Computed values

Calculations on an In atom (bonded to 5 O; 3.70 Å from the defect) at an O vacancy holding one H (charge -1; as H on metal; the missing O was bonded to 1 In, 1 Ga and 1 Zn; nearest metals In at 1.7 Å, Zn at 1.8 Å, Ga at 2.3 Å, In at 3.7 Å and In at 4.2 Å) in low-density amorphous InGaZnO4 (4.75 g/cm³) with LAK on r2SCAN geometries (remark: such values missed their lab check, which had only other elements; a learned potential made the glass; metals trap two of the electrons, and in HSE06 such forms are almost never as stable as charge +1; the sign means little, as η is near 1) yield a ¹¹⁵In nuclear quadrupole coupling constant (C_Q) of -206 MHz.